DFT results

When an O atom (bonded to 3 Ga; 3.18 Å from the defect) at an O vacancy (charge 0; the missing O was bonded to 2 In and 1 Ga; nearest metals Ga at 1.4 Å, In at 2.1 Å, In at 2.5 Å, Ga at 2.9 Å and Ga at 3.3 Å) in amorphous indium gallium oxide with an atomic In:Ga ratio of 1:2 is calculated with r²SCAN (remark: not checked against measurements; a learned potential made the glass; with the core hole its sign may differ), the initial-state O 1s binding-energy shift (relative to its element's mean in the defect-free film) is 0.35 eV and the initial-state O 1s binding-energy shift (relative to the same atom without the defect) is 0.12 eV.
We ran HISS on W incorporated on the Hf sublattice in HfO₂ (hafnium oxide) [#29] (total spin moment of 1 μB in the -5 charge state and 0 μB in the -6 charge state) (remark: one charge is never the lowest (negative U); the same atoms are lower as another defect; an unsure charge correction; such values missed their lab check) and found that its emission width at 0 K (hole capture at charge -6) is 0.42 eV.
We ran RPBE//rev-vdW-DF2 on the Langmuir–Hinshelwood step cyclo[CCH₂CH₂CHCCHCH₂CH](a) + O(a) → cyclo[CCHCH₂CHCCHCH₂CH](a) + OH(a) over Pt(111) (remark: not checked against measurements) and found that its reaction energy (each species adsorbed separately) is -0.01 eV.
We ran r2SCAN + Landauer transport on Cu at the Σ9 (114)[1-10] symmetric tilt grain boundary in bcc W (substituting for W, 2.35 solute atoms per nm²) (remark: this method missed its lab check on pure metals' clean boundaries; the functionals differ widely on the added resistance; may not be converged) and found that its specific resistance added to the clean boundary's is 0 fΩ m², its specific resistance is 1.32 fΩ m², its mean electron reflection probability is 53.5 % and its Landauer conductance per area is 0.4042 ×10¹⁵ S/m².